DFT results

DFT-PBEsol predicts that LuLaO2 (R-3m) has a lowest optical phonon frequency at Γ (imaginary shown as negative) of 109.7 1/cm, a ρph(300 K) in the ab plane of 11.18 μΩ-cm, a phonon-induced electrical resistivity in the c direction at 300 K of 43.15 μΩ-cm, an EPC constant λ of 0.199 and an electron MFP at 300 K of 15.51 nm.
DFT-PBEsol predicts that Si2SeO3 (C2) has a heat of formation of -2.2 eV atom⁻¹.